Computed values

F dopant at the O site of amorphous Ga-Zn-O with cation ratio Ga:Zn = 1:5, O site, pre-defect bonds 1.88/1.90 Å to Zn and 1.98 Å to Ga, EF = EC, vs. ½F2 and ½O2 by HSE06 (relaxed in HSE06) (remark: a learned potential made the glass; not checked against measurements; one site in one model) → formation energy of the defect in the +1 charge state -1.28 eV, formation energy of the defect in the -1 charge state 0.46 eV
amorphous mixed oxide of indium, gallium and zinc in the atomic proportions 2:3:1, 24 In atoms, pristine, quenched model 1 by r²SCAN (remark: such values missed their lab check, which had only other elements; a learned potential made the glass) → absolute indium-115 quadrupolar coupling C_Q averaged over all indium atoms 201 MHz, average absolute nuclear quadrupole coupling constant (C_Q) of ¹¹⁵In for the 11 sites with 5-fold oxygen coordination 198 MHz, average absolute nuclear quadrupole coupling constant (C_Q) of ¹¹⁵In for the 12 sites with 6-fold oxygen coordination 205 MHz
monoclinic HfO2 (P21/c), F on O's site next to N on O's site, charge -1, spin 1/2, on the O site with 4 Hf at a mean 2.20 Å and the O site with 3 Hf at a mean 2.08 Å, about C1 symmetry, nucleus: Hf with 7 O at 2.04 to 2.24 Å, 3.53 Å from the atom with the most spin by DD-PBE0 on HSE06 geometries (remark: hardly checked against measurements for such a metal; the orbital term is left out, and may be large; the isotropic part lacks core polarization) → A_iso(¹⁷⁷Hf) 11.3 MHz, b(¹⁷⁷Hf) in A∥ = a + 2b -0.35 MHz
tausonite (strontium titanium oxide), Pb on the Sr site (PbSr) by HSE → shortest Pb–O separation, defect charge 0 2.65 Å, off-center displacement of Pb (charge state 0) 0.05 Å
decomposition of surface-bound CH3OH to surface-bound CH3O and H on Mo(110) with 10.7 coadsorbed F atoms per nm², surface cell area 1.12 nm² by harmonic transition-state theory on optB88-vdW//rev-vdW-DF2 (remark: the same calculation in rev-vdW-DF2 missed its lab check on clean surfaces' barriers; the layer rearranges into a lower form than its reference; the layer has a lower arrangement that the search missed; the barrier may be too high, as the path starts above the reactants' lowest state; counts from the reactant's rearranged layer; the top may be too high, as its layer is in a higher form than the reactant's) → log10(kf/s⁻¹) at 200 °C 6.5, log10(kf/s⁻¹) at 300 °C 7.7, log10(kf/s⁻¹) at 400 °C 8.5
rearranged form of amorphous SiO2 with F, one impact of a neutral 35 eV Ar atom, incident along the normal, aimed at a point 0.1 Å from the middle of the widest gap between the top atoms, on a line that passes 1.84 Å from F 0.5 Å below the top and 1.56 Å from O 1.2 Å below the top, slab at 0 K, depths below the host's highest atom, negative above it by r2SCAN molecular dynamics (remark: the total energy wasn't well conserved; one trajectory, not a mean; a learned potential made the glass) → kinetic energy of the projectile at t = 411.3 fs 1.55 eV
amorphous mixed oxide of indium, gallium and zinc in the atomic proportions 5:1:3, Zn atom (bonded to 4 O; 3.89 Å from the defect) at an O vacancy (charge +2; the missing O was bonded to 2 In and 1 Zn; nearest metals Zn at 2.0 Å, In at 2.4 Å, In at 2.5 Å, In at 3.4 Å and In at 3.5 Å) by r²SCAN (remark: such values missed their lab check; a learned potential made the glass) → ⁶⁷Zn quadrupolar coupling constant C_Q 18.2 MHz, asymmetry ηQ of the quadrupole coupling tensor 0.60
clean 2×1-reconstructed Si(001) surface, band of the As-H stretch of AsH2 bonded to Ge (the higher in wavenumber of 2 such; one mode per cell) at the reacting site after the step AsH3(g) → AsH2* + H* (at neighbouring atoms of two dimers in one row (bare Ge and bare Ge)), cell area 2.4 nm² by r2SCAN+rVV10 (remark: not checked against measurements; this method's intensities are noisy on Si and Ge, and weak ones by twofold or more; the product may have lower forms) → IIR per cell (E ⊥ surface) 4.5 km/mol